DFT results

formula, case, method, remark, result
F-terminated α-cristobalite SiO2(101) (4.9 F/nm²), "C atom (bonded to 3 H and N; one of 2 alike) of intact adsorbed SiMe3(NMe2), coverage 0.61 per nm²", PBEsol ΔSCF on r2SCAN+rVV10 geometries, not checked against measurements, "shift in carbon 1s binding energy from its value for C bonded to 3 H and one N in N,N-dimethyltrimethylsilylamine vapour 0.73 eV"
Mo(110)-(2×1) with 0.5 ML of O in threefold hollow sites, "C atom (bonded to 3 F and C) of intact adsorbed CF3COOH, coverage 0.89 per nm²", r2SCAN ΔSCF on r2SCAN+rVV10 geometries, "not checked against measurements; at best metastable, as a reacted form is lower", "C 1s XPS chemical shift vs. C bonded to 3 F and C in CF3COOH vapor with the adsorbate-free substrate's work function added -1.67 eV; carbon 1s binding energy shift excluding final-state relaxation (measured from C with 3 F and one C as bonded neighbours in CF3COOH vapour, aligned to the vacuum level by adding the adsorbate-free work function) 0.74 eV; final-state term of the C 1s CLS (ref. C bound to 3 F and C in CF3COOH gas, adsorbate-free surface WF added) -2.41 eV"